With r²SCAN + Landauer transport, we obtain for the Σ7 (111) twist grain boundary in fluorite CoSi2 (remark: this method missed its lab check on pure metals' clean boundaries) a specific resistance (resistance × area) of 1.96 fΩ m², an electron reflection coefficient R (mean) of 61.9 % and an area-normalised Landauer conductance, G/A of 0.3149 ×10¹⁵ S/m².
Calculations on the junction with 4 atomic layers of bcc Ta(110) sandwiched between two bcc Mo(110) electrodes (listed bottom to top, strain ≤ 3.1%, close-packed rows parallel) with LAK + Landauer transport (remark: the same calculation in r2SCAN missed its lab check on sharp joins of pure metals; an idealized interface) yield a specific resistance (resistance × area) of 0.801 fΩ m², an electron reflection coefficient R (mean) of 46.4 % and an area-normalised Landauer conductance, G/A of 0.5794 ×10¹⁵ S/m².
With PBEsol + Landauer transport, we obtain for the hcp-Ti (31-43) twin GB (remark: the same calculation in r2SCAN missed its lab check; may depend on the cell's size; its magnetic state is unsure) a specific resistance (resistance × area) of 2.75 fΩ m², an electron reflection coefficient R (mean) of 63.8 % and an area-normalised Landauer conductance, G/A of 0.2315 ×10¹⁵ S/m².
Calculations on the (31-42) twin boundary in WC-type WC with PBEsol with spin–orbit coupling + Landauer transport (remark: the same calculation in r2SCAN missed its lab check on pure metals' clean boundaries) yield a specific resistance (resistance × area) of 6.50 fΩ m², an electron reflection coefficient R (mean) of 64.4 % and an area-normalised Landauer conductance, G/A of 0.09908 ×10¹⁵ S/m².
Calculations on the (-9 16 -7)/(-1 1 0) asymmetric tilt boundary of fcc iridium with a 25.9° rotation around the common [111] axis with LAK + Landauer transport (remark: the same calculation in r2SCAN missed its lab check) yield a specific resistance (resistance × area) of 0.668 fΩ m², a mean reflection coefficient for electrons arriving from the (-9 16 -7) grain of 56.4 %, a mean reflection coefficient for electrons arriving from the (-1 1 0) grain of 57.3 % and an area-normalised Landauer conductance, G/A of 0.8512 ×10¹⁵ S/m².
With PBEsol + Landauer transport, we obtain for the (21-31) twin boundary in WC-type MoP (remark: the same calculation in r2SCAN missed its lab check on pure metals' clean boundaries) a specific resistance (resistance × area) of 1.77 fΩ m², an electron reflection coefficient R (mean) of 53.2 % and an area-normalised Landauer conductance, G/A of 0.3006 ×10¹⁵ S/m².
Calculations on the Σ33 (441)[1-10] symmetric tilt grain boundary in CsCl-type RhAl with LAK + Landauer transport (remark: the same calculation in r2SCAN missed its lab check on pure metals' clean boundaries) yield a specific resistance (resistance × area) of 4.18 fΩ m², an electron reflection coefficient R (mean) of 62.7 % and an area-normalised Landauer conductance, G/A of 0.1500 ×10¹⁵ S/m².
With r²SCAN + Landauer transport, we obtain for the fcc Cu(111)/Cu(111) interface with 3 × 10¹⁴ B atoms/cm² between the two sides (sequence from the lowest layer up, close-packed rows parallel, top and bottom leads aligned) (remark: this method missed its lab check on sharp joins of pure metals; an idealized interface) a specific resistance (resistance × area) of 0.198 fΩ m², an electron reflection coefficient R (mean) of 18.1 % and an area-normalised Landauer conductance, G/A of 0.9141 ×10¹⁵ S/m².
Calculations on the Σ11 (332)[1-10] symmetric tilt grain boundary in bcc Mo with LAK + Landauer transport (remark: the same calculation in r2SCAN missed its lab check) yield a specific resistance (resistance × area) of 0.959 fΩ m², an electron reflection coefficient R (mean) of 52.6 % and an area-normalised Landauer conductance, G/A of 0.5484 ×10¹⁵ S/m².
Calculations on the Σ17(410)[001] STGB in fcc Rh with PBEsol + Landauer transport (remark: the same calculation in r2SCAN missed its lab check) yield a specific resistance (resistance × area) of 0.414 fΩ m², an electron reflection coefficient R (mean) of 49.4 % and an area-normalised Landauer conductance, G/A of 1.191 ×10¹⁵ S/m².
With r²SCAN + Landauer transport, we obtain for the C54 TiSi2(001) / about 10 Å of melt-quenched TaN / C54 TiSi2(001) junction (mean of 3 small samples, listed from the bottom up, close-packed rows parallel, with a the shortest axis and c the longest) (remark: this method missed its lab check on sharp joins of pure metals; a learned potential made the glass) a specific resistance (resistance × area) of 5.78 fΩ m².
Calculations on a CsCl-type NiAl bicrystal misoriented by 35.4° with Al-for-Ni substitution at its asymmetric Σ27 (1 -4 1)/(-11 -4 5) boundary (minimum-energy configuration among those tested, 3.83 antisite atoms/nm²) with PBEsol + Landauer transport (remark: the same calculation in r2SCAN missed its lab check on pure metals' clean boundaries) yield a specific resistance (resistance × area) of 0.881 fΩ m², a mean reflection coefficient for electrons arriving from the (1 -4 1) grain of 46.6 %, a mean reflection coefficient for electrons arriving from the (-11 -4 5) grain of 48.0 % and an area-normalised Landauer conductance, G/A of 0.5372 ×10¹⁵ S/m².
Calculations on the superlattice intrinsic stacking fault on (1 1 1) with displacement vector 1/3[-1 -1 2] in L12 Al3Lu with PBEsol + Landauer transport (remark: the same calculation in r2SCAN missed its lab check on pure metals' clean boundaries) yield a specific resistance (resistance × area) of 0.632 fΩ m², an electron reflection coefficient R (mean) of 26.7 % and an area-normalised Landauer conductance, G/A of 0.4229 ×10¹⁵ S/m².
With PBEsol + Landauer transport, we obtain for the Σ33 (441)[1-10] symmetric tilt grain boundary in bcc W (remark: the same calculation in r2SCAN missed its lab check) a specific resistance (resistance × area) of 1.37 fΩ m², an electron reflection coefficient R (mean) of 55.2 % and an area-normalised Landauer conductance, G/A of 0.4022 ×10¹⁵ S/m².
Calculations on the hcp-Ru (21-33) twin GB with PBEsol + Landauer transport (remark: the same calculation in r2SCAN missed its lab check) yield a specific resistance (resistance × area) of 0.629 fΩ m², an electron reflection coefficient R (mean) of 51.1 % and an area-normalised Landauer conductance, G/A of 0.8124 ×10¹⁵ S/m².
With r²SCAN + Landauer transport, we obtain for the fcc Ir(111) / 7 atomic planes of N-terminated rock-salt TaN(111) / fcc Ir(111) junction (listed from the bottom up, matched at 4:3:4 surface cells, strained by up to 0.7%, each crystal's close-packed rows turned from the last one's by 30° then 30°, the two leads twinned) (remark: this method missed its lab check on sharp joins of pure metals; an idealized interface; a lower structure may exist) a specific resistance (resistance × area) of 3.23 fΩ m², an electron reflection coefficient R (mean) of 85.9 % and an area-normalised Landauer conductance, G/A of 0.2655 ×10¹⁵ S/m².